According to PET-OMat-S (machine-learned potential), a neutral nickel vacancy (VNi) (site 1 of 2) in tetragonal GaNi2Pt (I-4m2, no. 119) (32-atom host supercell, chemical potentials taken from the elemental phases) has a formation energy of 0.94 eV.
According to TM, a substitutional platinum impurity at the palladium site (PtPd) in tetragonal AuIn2Pd (P4/mmm, no. 123) (site fraction 1/8) (remark: doubtful: it includes the strain energy of another functional's geometry) has a substitution energy of 0.25 eV.
At the r2SCAN+rVV10 level, a (110)-oriented orthorhombic Fe3MnPdPt surface (Pmm2, no. 25) (8.5 Å thin film) shows a magnetic moment of 2.33 μB/atom.
At the HSE12 level, Cs substituting for Ba in Ba2P (Cmce) (1 in 16) shows a density of states within about 0.4 eV of the Fermi level of 0.374 states/eV per atom.